compound	system	method	remark	result
isolated system of one neutral zinc atom and one neutral ruthenium atom	lowest electronic state found, relative to the separate atoms	scalar-relativistic PBE0	not checked against measurements	interaction energy at a separation of 0.3 Å 8351.0 eV; interaction energy at a separation of 0.35 Å 5611.5 eV; interaction energy at a separation of 0.4 Å 3882.8 eV; interaction energy at a separation of 0.45 Å 2784.6 eV; interaction energy at a separation of 0.5 Å 2044.9 eV; interaction energy at a separation of 0.6 Å 1068.4 eV
vacant O site near the boundary between non-crystalline HfO2 and non-crystalline InGaZn4O7	0.6 Å into the amorphous InGaZn4O7 from interface 1	DFT-r2SCAN	one site in one model; one charge is only metastable; the glass itself may hold the carrier; the same calculation in HSE06 missed its lab check	ε(+1/0) − E_VBM, a-InGaZn4O7 1.64 eV
pristine Cu(111)	surface Cu atom (bonded to 9 Cu, and to Al of the adsorbate; level with the adsorbate-free surface's top heavy atom; one of 3 alike) beside reacted Al2Cl6 (split into Al2Cl5 (on Cu) and Cl (on Cu)), coverage 1.14 per nm²	r²SCAN on r²SCAN+rVV10 geometries	other products may be lower	Cu Bader charge (ground state) -0.06 e; Cu Bader charge (core-hole state, incl. hole charge) 0.47 e; CLS_max − CLS_min for Cu 2p3/2 over like atoms (initial state) 0.50 eV
indium nitride	Sn(In), charge +1	DFT-r2SCAN	-	tin–nitrogen distance for the 4 closest nitrogen neighbors 2.09 Å; Sn–N bond-stretching force constant (4 nearest N neighbours) 9.6 eV/Å²